{"compound": "amorphous Hf0.7Al0.22Zr0.08O1.89", "method": "r2SCAN+rVV10", "remark": "a learned potential made the glass; this method failed its lab check; its conductivities tend to be low", "harmonic Allen-Feldman heat conductivity at 300 K [W/(m·K)]": 0.821, "thermal diffusivity α at 300 K [mm²/s]": 0.325}
{"compound": "amorphous Se0.51Te0.36Ge0.13", "method": "r2SCAN+rVV10", "remark": "a learned potential made the glass; this method failed its lab check; its conductivities tend to be low", "harmonic Allen-Feldman heat conductivity at 300 K [W/(m·K)]": 0.124, "thermal diffusivity α at 300 K [mm²/s]": 0.103}
{"compound": "amorphous Sb30Se46Te24", "method": "r2SCAN+rVV10", "remark": "a learned potential made the glass; this method failed its lab check; its conductivities tend to be low", "harmonic Allen-Feldman heat conductivity at 300 K [W/(m·K)]": 0.163, "thermal diffusivity α at 300 K [mm²/s]": 0.130}
{"compound": "amorphous Zr0.73Hf0.19Si0.08Ox", "method": "r2SCAN+rVV10", "remark": "a learned potential made the glass; this method failed its lab check; its conductivities tend to be low", "harmonic Allen-Feldman heat conductivity at 300 K [W/(m·K)]": 0.953, "thermal diffusivity α at 300 K [mm²/s]": 0.383}
{"compound": "amorphous tin indium gallium oxide (In/(Sn+In+Ga) = 0.28, Ga/(Sn+In+Ga) = 0.07)", "method": "r2SCAN+rVV10", "remark": "a learned potential made the glass; this method failed its lab check; its conductivities tend to be low", "harmonic Allen-Feldman heat conductivity at 300 K [W/(m·K)]": 0.815, "thermal diffusivity α at 300 K [mm²/s]": 0.332}
{"compound": "amorphous Hf38Ba37Zr25 oxide", "method": "r2SCAN+rVV10", "remark": "a learned potential made the glass; this method failed its lab check; its conductivities tend to be low", "harmonic Allen-Feldman heat conductivity at 300 K [W/(m·K)]": 0.598, "thermal diffusivity α at 300 K [mm²/s]": 0.289}
{"compound": "amorphous Al0.4Sn0.4In0.2O1.7", "method": "r2SCAN+rVV10", "remark": "a learned potential made the glass; this method failed its lab check; its conductivities tend to be low", "harmonic Allen-Feldman heat conductivity at 300 K [W/(m·K)]": 0.852, "thermal diffusivity α at 300 K [mm²/s]": 0.347}
{"compound": "amorphous Se0.43S0.3As0.27", "method": "r2SCAN+rVV10", "remark": "a learned potential made the glass; this method failed its lab check; its conductivities tend to be low", "harmonic Allen-Feldman heat conductivity at 300 K [W/(m·K)]": 0.145, "thermal diffusivity α at 300 K [mm²/s]": 0.106}
{"compound": "amorphous B61H31N8 at 1.175 g/cm³", "method": "r2SCAN+rVV10", "remark": "a learned potential made the glass; this method failed its lab check; its conductivities tend to be low", "harmonic Allen-Feldman heat conductivity at 300 K [W/(m·K)]": 0.354, "thermal diffusivity α at 300 K [mm²/s]": 0.234}
{"compound": "amorphous silicon aluminum oxynitride (Si0.62Al0.38O1.431N0.253)", "method": "r2SCAN+rVV10", "remark": "a learned potential made the glass; the cells have voids; this method failed its lab check; its conductivities tend to be low", "harmonic Allen-Feldman heat conductivity at 300 K [W/(m·K)]": 1.08, "thermal diffusivity α at 300 K [mm²/s]": 0.540}
{"compound": "amorphous S0.56Sb0.44", "method": "r2SCAN+rVV10", "remark": "a learned potential made the glass; this method failed its lab check; its conductivities tend to be low", "harmonic Allen-Feldman heat conductivity at 300 K [W/(m·K)]": 0.207, "thermal diffusivity α at 300 K [mm²/s]": 0.152}
{"compound": "amorphous Te0.44Se0.38Ge0.18", "method": "r2SCAN+rVV10", "remark": "a learned potential made the glass; this method failed its lab check; its conductivities tend to be low", "harmonic Allen-Feldman heat conductivity at 300 K [W/(m·K)]": 0.128, "thermal diffusivity α at 300 K [mm²/s]": 0.107}
{"compound": "amorphous Ti0.5Al0.3Hf0.2O1.85", "method": "r2SCAN+rVV10", "remark": "a learned potential made the glass; this method failed its lab check; its conductivities tend to be low", "harmonic Allen-Feldman heat conductivity at 300 K [W/(m·K)]": 1.10, "thermal diffusivity α at 300 K [mm²/s]": 0.420}
{"compound": "amorphous C58H32Si10 at 2.470 g/cm³", "method": "r2SCAN+rVV10", "remark": "a learned potential made the glass; the glass is under strong stress; this method failed its lab check; its conductivities tend to be low", "harmonic Allen-Feldman heat conductivity at 300 K [W/(m·K)]": 1.18, "thermal diffusivity α at 300 K [mm²/s]": 0.574}
{"compound": "amorphous Se0.65Te0.22Ge0.13", "method": "r2SCAN+rVV10", "remark": "a learned potential made the glass; this method failed its lab check; its conductivities tend to be low", "harmonic Allen-Feldman heat conductivity at 300 K [W/(m·K)]": 0.122, "thermal diffusivity α at 300 K [mm²/s]": 0.0992}
{"compound": "amorphous hafnium lutetium oxynitride (Hf0.6Lu0.4O0.72N0.72)", "method": "r2SCAN+rVV10", "remark": "a learned potential made the glass; this method failed its lab check; its conductivities tend to be low", "harmonic Allen-Feldman heat conductivity at 300 K [W/(m·K)]": 0.736, "thermal diffusivity α at 300 K [mm²/s]": 0.316}